{"compound": "orthorhombic Al2CoCu", "space_group": "Cmme, orthorhombic", "method": "EAM (force field)", "remark": "doubtful: it relaxed to a cell whose proportions differ from the given one's by over 8%", "shear modulus (Hill average) [GPa]": 34.84, "Young's modulus (Hill average) [GPa]": 92.90}
{"compound": "(001)-oriented rock salt scandium mononitride surface", "space_group": "Fm-3m, cubic", "system": "6.8 Å slab", "method": "HSE03", "computed smallest direct gap [eV]": 1.008, "experiment": "bulk ScN (rock-salt, Fm-3m): smallest direct gap 2.1 eV"}
{"compound": "(100)-oriented tetragonal Cd2S3Zn surface", "space_group": "I-4m2, tetragonal", "system": "4.1 Å slab", "method": "DFT-PBE", "mean distance to the nearest neighbour [Å]": 2.377, "distance between the film's outermost nuclei [Å]": 2.385, "shortest distance between two atoms [Å]": 2.268}
{"compound": "trigonal N2TiZr", "space_group": "P3m1, trigonal", "system": "W_Zr, 1 out of 9", "method": "LAK", "density of states within about 0.4 eV of the Fermi level [states/eV per atom]": 0.316}